Calculated properties

crystal, space group, system, functional, result
Mg2ZnTe3, Cc, -, r²SCAN, crystal density 4.30 g/cm³; signed distance to the hull of all other phases (positive above) 13 meV per atom; energy of cohesion 2.83 eV per atom
Ti₁₅RuS₃₂, "R3̄m, no. 166", -, r²SCAN, crystal density 3.27 g/cm³; signed distance to the hull of all other phases (positive above) 46 meV per atom; energy of cohesion 4.97 eV per atom; electronic density of states at the Fermi level N(EF) 0.17 per eV per atom
Ga7Ti32N24S, P-6m2, no spin, r²SCAN, crystal density 5.58 g/cm³; energy of cohesion 6.14 eV per atom; electronic density of states at the Fermi level N(EF) 0.289 per eV per atom
UFe2Al10, Cmcm, -, r²SCAN, crystal density 5.16 g/cm³; signed distance to the hull of all other phases (positive above) -15 meV per atom; energy of cohesion 4.15 eV per atom; electronic density of states at the Fermi level N(EF) 0.45 per eV per atom
Sr22Nb10O47, P1, -, r²SCAN, crystal density 5.08 g/cm³; signed distance to the hull of all other phases (positive above) 36 meV per atom; energy of cohesion 6.14 eV per atom
Mo3Co2N, P4132, -, r²SCAN, crystal density 9.54 g/cm³; signed distance to the hull of all other phases (positive above) 35 meV per atom; energy of cohesion 5.34 eV per atom; electronic density of states at the Fermi level N(EF) 0.73 per eV per atom
Y₈OsSi₇O₂₈, "Cm, no. 8", -, r2SCAN0, crystal density 4.48 g/cm³
Tm2V3Ge4, P21/c, -, r²SCAN, crystal density 8.42 g/cm³; signed distance to the hull of all other phases (positive above) -35 meV per atom; electronic density of states at the Fermi level N(EF) 0.35 per eV per atom
Ti5B6, Cmmm, no spin, r2SCAN+rVV10, crystal density 4.61 g/cm³; energy of cohesion 6.64 eV per atom; electronic density of states at the Fermi level N(EF) 0.352 per eV per atom
KGe₃As₃, "Pnma, no. 62", -, r²SCAN, crystal density 4.24 g/cm³; signed distance to the hull of all other phases (positive above) 18 meV per atom; energy of cohesion 3.27 eV per atom
Zn₃₂Ta₁₅VO₇₂, "P3, no. 143", -, r²SCAN, crystal density 7.64 g/cm³; signed distance to the hull of all other phases (positive above) 33 meV per atom; energy of cohesion 5.41 eV per atom
Ho₄Au₁₆H, "P4/m, no. 83", non-spin-polarized, r²SCAN, crystal density 16.63 g/cm³; electronic density of states at the Fermi level N(EF) 0.198 per eV per atom